Simulation summary

According to r²SCAN+rVV10, (In + F)-doped rutile TiO2 (16-f.u. cell, 1 Ti replaced with In, 1 O replaced with F) (lowest arrangement found, stress-free, space group Cm) (remark: not checked against measurements) has an average bond length dav of Ti of 1.952 angstrom, a shortest Ti bond length of 1.796 angstrom, a Ti effective coordination number of 5.9, a maximum displacement d_max of Ti from its ideal site of 0.21 angstrom, an average bond length dav of In of 2.099 angstrom and a shortest In bond length of 2.071 angstrom.

According to rev-vdW-DF2, the surface reaction Ti(CH3)Cl3(ad) → Ti(CH3)Cl2(ad) + Cl(ad) on the Si termination of C54-TiSi2(111) in the presence of 17.6 preadsorbed Ti atoms per nm² (1.36 nm² cell) (remark: the program warned about an electronic state) has a breaking Ti-Cl bond distance at the TS of 3.44 angstrom, a ν_imag of the transition state (magnitude, slab frozen) of 79 cm-1, a Bader charge on the adsorbate in the transition state (net) of -2.07 e and a ZPE correction to Ea,fwd of -0.02 eV.

At the PBEsol at r²SCAN's lattice level, a H–F defect pair (H_i–F_O) in wurtzite BeO (charge -2, Cs symmetry, local vibrational mode: the highest of 3) shows a harmonic wavenumber for a supercell of 104 lattice sites with single-k-point sampling of 2013 cm-1.

According to rev-vdW-DF2, the band of the C-O stretch of CO bonded to three Rh (one mode per cell) at the reacting site after the step Ni(CO)4 → Ni(CO)3* + CO* on bare Rh(111) (1.0 nm² cell) (remark: such values missed their lab check in r2SCAN+rVV10; the product may have lower forms) has a vibrational frequency in the harmonic approximation of 1724 cm-1.

According to DFT-PBEsol, Si self-diffusion along the Σ19 (331)[1-10] symmetric tilt grain boundary in diamond-cubic Si (charge 0) (remark: not checked against measurements; a filled level lies in the conduction band, so the defect's own charge may not be the cell's) has a self-interstitial migration barrier along [1-10] (Si) of 0.23 eV.

At the rev-vdW-DF2 level, the reaction TiCpCl3* → Ti(cyclo[CCHCHCHCH])Cl3* + H* on Al-terminated γ-TiAl(110) precovered with 7.3 Cl per nm² (1.37 nm² cell) (remark: this method missed its lab check on clean surfaces' barriers; the surface itself rearranges; the layer rearranges into a lower form than its reference; counts from the reactant's rearranged layer; the top may be too high, as its layer is in a higher form than the reactant's; the search may have missed a lower arrangement of the layer; may include a further rebuilding of the surface; the layer is metastable) shows an intrinsic activation energy of the surface step, from the adsorbed reactant of 1.30 eV.

At the PBEsol on HSE06 geometries level, Lu on Hf's site in HfO2 in Pca21 (charge +1, spin 1, about C1 symmetry, nucleus: O with 3 Hf at 2.13 to 2.27 Å and 1 O at 2.35 Å, 4.41 Å from the atom with the most spin) (remark: a lower, rearranged state exists; the electron may be partly the host's own) shows a ¹⁷O Fermi contact term of -14.2 MHz, an anisotropic part b of the ¹⁷O hyperfine interaction (A∥ = a_iso + 2b) of -30.8 MHz, an e²qQ/h for ¹⁷O of -5.18 MHz and a spin-up minus spin-down electron count in the atom's Voronoi cell of 0.417 electrons.

At the DFT-HSE06 level, Cd on Ga's site next to O on P's site in zinc-blende GaP in F-43m (in its lowest form at each charge) (remark: not checked against measurements) shows a lowest principal value of the force dipole tensor at defect charge q = 0 (positive when it dilates the crystal) of -5.4 eV, a median of the three elastic dipole tensor eigenvalues for the defect with charge 0 (positive when the crystal tends to expand) of -5.4 eV and a largest principal value of the elastic dipole tensor in charge state 0 (positive for lattice expansion) of -2.4 eV.

According to rev-vdW-DF2, an ordered monolayer of the sulfonic acid C6H6O3S (R-SO3H → RSO3* + H*, R = phenyl, H* on a surface anion) on bare tetragonal SrTiO3(001), TiO2-ended (4.95 molecules per nm², 3 per cell) (remark: not checked against measurements) has a reaction energy per molecule relative to the uncoated surface and gas-phase molecules (negative = favorable) of -2.14 eV and an area-normalized reaction energy with respect to the uncoated substrate and the vapor (negative values favorable) of -10.6 eV/nm².

According to rev-vdW-DF2, the band of the Si-O stretch of OH bonded to Si (the higher in wavenumber of 2 such; one mode per cell) at the reacting site after the step Zn-O-H* + Hf(NMe2)4 → Zn-O-Hf(NMe2)3* + HNMe2 (earlier: ZnMe2 binds at O-H and loses Me as CH4, then H2O replaces the grafted group's Me with OH, releasing CH4) on hydroxylated α-cristobalite SiO2(101) (single silanols, 4.9 OH/nm²) (1.6 nm² cell) (remark: the product may have lower forms) has an average length of the bonds undergoing the stretching vibration of 1.620 angstrom.

At the G0W0 from r²SCAN + r²SCAN relaxation energies level, Ar in an interstitial position (Ar_i) in ordered Ga0.125Al0.875N in Cm, #8 (an ordered alloy) (remark: the carriers may be the host's own; a lower state may be missing; the host's gap may be too narrow; not converged with the cell's size; not checked against measurements) shows a (1+/0) donor level above the valence band of 1.36 eV.

According to DFT-PBEsol, the band of the symmetric N-H stretch of NH2 bonded to Hf (the higher in wavenumber of 2 such; one mode per cell) at the reacting site after the step N-HfCl2(NH2)* + NH3 → N-HfCl(NH2)2* + HCl (earlier: HfCl4 binds at N-H and loses Cl as HCl, then NH3 replaces the grafted group's Cl with NH2, releasing HCl) on (0001)-oriented β-Si3N4 with 6.0 NH2 and 6.0 NH surface species per nm² (1.5 nm² cell) (remark: not checked against measurements; the product may have lower forms) has an infrared band strength per cell for out-of-plane polarisation of 2.8 km/mol.

According to RPBE, a Si dangling bond back-bonded to three O atoms near the interface of SiO2 on Si0.5Ge0.5(001) strained to Si (3.6 Å into the amorphous SiO2 from interface 2, total charge 0, reaction: Si• + H2S → Si-SH + H) (remark: one path at one site in one model; an end point may not be fully relaxed; no saddle lies above both ends; not checked against measurements) has a transition-state energy relative to the isolated neutral dangling bond and gas-phase H2S of 0.68 eV.

According to RPBE//rev-vdW-DF2, the reaction Ir(cyclo[CCH2CH2CHCHCH2CH2CH])* → Ir* + cyclo[CCH2CH2CHCHCH2CH2CH]* on Ir(111) precovered with 3.9 N per nm² (1.03 nm² cell) (remark: the layer rearranges into a higher form than its reference, and a lower one may exist; a lower path may have been missed; DFT didn't follow the whole path; the saddle is mainly another motion than the bond's breaking) has a reverse Ea relative to isolated adsorbed products of 1.55 eV.

At the DD-r²SCAN level, a vacancy–S defect pair (V_Ga–S_N) in wurtzite GaN (in its lowest form at each charge) (remark: the spin is unsure; not checked against measurements) shows a minimum eigenvalue of the elastic dipole tensor P(q = +1), electron chemical potential at the VBM (positive for a defect that expands the host) of 7.1 eV, a middle eigenvalue of the elastic dipole tensor, charge state +1, EF at the valence band maximum (positive for lattice expansion) of 16.7 eV and a largest principal elastic dipole component, q = +1, Fermi level referenced to and set at the VBM (positive sign for lattice dilation) of 16.7 eV.

According to HISS, a near-interface H interstitial at Al2SiO5 on GaN(0001) (5.0 Å into the amorphous Al2SiO5 from interface 1, the Ga face, (0001), of GaN against Al2SiO5, bonded to 1 O at charge +1, bonded to 1 Si at charge -1, Fermi level at the VBM of GaN, against H2 molecules) (remark: one site in one model; not checked against measurements) has a formation energy of the defect with charge q = +1 of -3.73 eV and a formation energy of the defect with charge q = -1 of 3.71 eV.

According to DFT-r2SCAN, Pt in an interstitial position (Pt_i) in fluorite CaF2 (remark: the spin is unsure; a lower state may be missing) has a no. of unpaired electrons for defect charge +1 of 1, a no. of unpaired electrons for defect charge 0 of 0.0, a no. of unpaired electrons for defect charge -2 of 0.0 and a local magnetic moment on the Pt atom in charge state +1, within its PAW sphere of 0.83 Bohr magnetons.

At the PBEsol on r²SCAN+rVV10 geometries level, perovskite-phase SrZrO3 with Ce occupying 1 of the Zr sites in 8 formula units (stress-free, space group P-1, pseudocubic axes a ≤ b ≤ c) (remark: not checked against measurements) shows an average Born effective charge of Sr along the a axis of 2.44 e, a mean Born effective charge Z*bb of Sr of 2.52 e, an average c-axis Born charge of strontium of 2.50 e, an average Born effective charge of Zr along the a axis of 5.96 e, a mean Born effective charge Z*bb of Zr of 5.97 e and an average c-axis Born charge of zirconium of 5.94 e.

At the harmonic transition-state theory on rev-vdW-DF2 level, CHCHCHCC* → CHCHCC* + CH* on Al-terminated Ni2Al3(10-11) (remark: this method missed its lab check on barriers) shows a 200 °C forward rate constant, log10(k/s⁻¹) of -2.7, a 300 °C forward rate constant, log10(k/s⁻¹) of 0.1, a 400 °C forward rate constant, log10(k/s⁻¹) of 2.1 and a log10 of the reverse rate coefficient in s⁻¹ per surface site at 300 °C, for unit coverages of the reacting species of -5.8.

At the binary-encounter-Bethe (BEB) theory on Hartree-Fock orbitals with an ωB97M-V threshold level, gaseous Ru(PF3)5 (name: pentakis(trifluorophosphine)ruthenium) (remark: not checked against measurements) shows a maximum total electron ionization cross section σ_max of 28.0 Å² and an incident electron energy at maximum ionization cross section of 114 eV.

At the PBEsol on r²SCAN+rVV10 geometries level, an unsupported (001) nanosheet comprising 6 cationic layers of m-ZrO2 (P21/c) (2×1 cell, bare, doped with 1 Hf for Zr per 54 Å² cell, dopants in the second cation layer) (remark: the same calculation in r2SCAN+rVV10 missed its lab check) shows a segregation energy from the film's middle (negative if favorable) of -0.021 eV per Hf.

According to PBEsol on r²SCAN+rVV10 geometries, PbTiO3 (perovskite) ((110) film at +2% biaxial strain, space group P1, pseudocubic axes a ≤ b) (remark: not checked against measurements) has an average Born effective charge of Pb along the a axis of 3.70 e, a mean Born effective charge Z*bb of Pb of 3.47 e, an average c-axis Born charge of lead of 3.70 e, an average Born effective charge of Ti along the a axis of 6.11 e, a mean Born effective charge Z*bb of Ti of 5.30 e and an average c-axis Born charge of titanium of 5.43 e.

According to HSE06-D3(BJ)//r²SCAN+rVV10, the etch step HF(g) → F (on 1 Al) + H (on 1 O) (HF splitting its H-F bond, starting over Al and O) on hydroxylated α-Al2O3(1-102), with 4.1 terminal OH and 4.1 bridging OH per nm² (1.22 nm² cell) has a computed thin-slab energy gap before the reaction step, taking surface states into account of 6.15 eV, a pre-reaction highest occupied energy level of the slab with respect to vacuum of -7.38 eV, a lowest unoccupied orbital energy of the initial slab on the absolute vacuum scale of -1.23 eV and a computed band gap of the thin slab with adsorbed products, including surface states of 6.07 eV.

At the DFT-HSE06 level, Ga_Hf near the a-HfO2/a-InGa3Zn2O8 interface (6.1 Å into the amorphous HfO2 from interface 1, at a site bonded to 7 O, Fermi level at the VBM of amorphous InGa3Zn2O8, against α-Ga and hcp Hf) (remark: one site in one model; includes a wider rearrangement of the stack; a hybrid's energy for a metal is a doubtful reference; not checked against measurements) shows a formation energy of the defect with charge q = +2 of 4.12 eV and a formation energy of the defect with charge q = +1 of 5.57 eV.

At the LAK on r²SCAN geometries level, an O atom (neighbours Ga at 1.82 Å (which has 4 O), Ga at 1.94 Å (4 O), Ga at 1.95 Å (4 O); 1.69 Å from the defect) at an O vacancy (charge +2; the missing O was bonded to 2 Ga and 1 Zn; nearest metals Ga at 1.9 Å, Ga at 2.1 Å, Zn at 2.5 Å, Ga at 3.4 Å and Ga at 3.5 Å) in a-Ga-Zn-O (cation ratio Ga:Zn = 2:1) (remark: such values missed their lab check; a learned potential made the glass) shows a ¹⁷O quadrupolar coupling constant C_Q of 6.72 MHz and an asymmetry parameter η of the electric field gradient tensor of 0.15.

At the CCSD(T)//ωB97X-D3(BJ) level, gaseous BMe2(OSiMe3) (name: dimethyl(trimethylsiloxy)borane) (remark: not checked against measurements) shows an IE_v of 9.97 eV and an adiabatic ionization potential of 9.19 eV.

At the r²SCAN+rVV10 level, one triplet O2 molecule in glassy SnO2 (at one cell's lowest site, centred 2.16 Å from the nearest atom of the undisturbed glass, closest contact O to O 2.27 Å, at rest) (remark: a learned potential made the glass; the search can miss sites where the gas takes an electron or reacts) shows a largest harmonic wavenumber of the guest species with the host immobilized of 1470 cm-1, a 2nd highest guest harmonic frequency in the frozen-host approximation of 390 cm-1, an ω_harm of the guest (3rd highest mode, fixed host) of 320 cm-1, a 4th highest harmonic frequency from the guest-only partial Hessian of 230 cm-1, a 5th highest harmonic frequency from the guest-only partial Hessian of 170 cm-1 and a 6th highest harmonic frequency from the guest-only partial Hessian of 110 cm-1.

According to binary-encounter-Bethe (BEB) theory on G0W0 levels//ωB97X-D3(BJ), gaseous Ru(CO)5 (name: pentacarbonylruthenium) (remark: not checked against measurements) has a Maxwell-averaged electron ionisation rate coefficient ⟨σv⟩ at Te = 2 eV of 6e-16 m³/s, a Maxwell-averaged electron ionisation rate coefficient ⟨σv⟩ at Te = 3 eV of 4e-15 m³/s, a Maxwell-averaged electron ionisation rate coefficient ⟨σv⟩ at Te = 5 eV of 2.3e-14 m³/s and a Maxwell-averaged electron ionisation rate coefficient ⟨σv⟩ at Te = 10 eV of 1.2e-13 m³/s.

According to LAK on r²SCAN geometries, an O atom (bonded to 1 In and 3 Zn; 3.39 Å from the defect) at interstitial H (charge -1; as H on metal; nearest metals Zn at 1.6 Å, Zn at 1.7 Å, Zn at 2.4 Å, Zn at 2.5 Å and In at 3.1 Å) in a-In-Zn-O (cation ratio In:Zn = 1:5) (remark: such values missed their lab check; a learned potential made the glass; usually not the lowest form at this charge; the sign means little, as η is near 1) has a ¹⁷O quadrupolar coupling constant C_Q of 1.63 MHz.

According to harmonic transition-state theory on RPBE//rev-vdW-DF2, the reaction Si2H6* → 2 SiH3* on Co/Si-terminated CoSi(100) precovered with 3.2 Me-amd per nm² (1.56 nm² cell, Me-amd: N,N'-dimethylacetamidinate) (remark: it may split as it lands; the layer has a lower arrangement that the search missed; the saddle has no imaginary mode on a rigid slab; the reactant is unbound in this method, so this means little) has a 200 °C forward rate constant, log10(k/s⁻¹) of 8.4, a 300 °C forward rate constant, log10(k/s⁻¹) of 9.2 and a 400 °C forward rate constant, log10(k/s⁻¹) of 9.7.

At the DFT-r2SCAN level, a Ga atom (bonded to 4 O; to 5 O without the defect; 2.86 Å from the defect) at interstitial H (charge +1; as a hydroxyl; nearest metals Zn at 2.3 Å, Ga at 2.5 Å, Zn at 2.5 Å, In at 2.7 Å and Ga at 2.9 Å) in amorphous In-Ga-Zn oxide (In:Ga:Zn = 2:1:2) (remark: not checked against measurements; a learned potential made the glass; without the cell's charged background, about 0.2 eV higher per unit of positive charge; with the core hole its sign may differ) shows a ΔEB(Ga 1s, initial state) with respect to the pristine-film Ga average of -0.08 eV and a Ga 1s binding energy shift without final-state effects, relative to the same atom in the absence of the defect of 0.03 eV.

At the LAK on r²SCAN geometries level, a Zn atom (neighbours O at 1.90, 1.94 and 2.07 Å; H at 1.74 Å; nearest metal Ga at 3.18 Å; 1.74 Å from the defect) at an O vacancy holding one H (charge +1; as H on metal; the missing O was bonded to 1 In, 1 Ga and 1 Zn; nearest metals Zn at 1.8 Å, In at 2.0 Å, Ga at 2.5 Å, Ga at 3.3 Å and In at 3.7 Å) in amorphous phase of InGaZnO4 (3 K/ps quench) (remark: such values missed their lab check; a learned potential made the glass; the sign means little, as η is near 1) shows a ⁶⁷Zn quadrupolar coupling constant C_Q of -20.3 MHz and an asymmetry parameter η of the electric field gradient tensor of 0.91.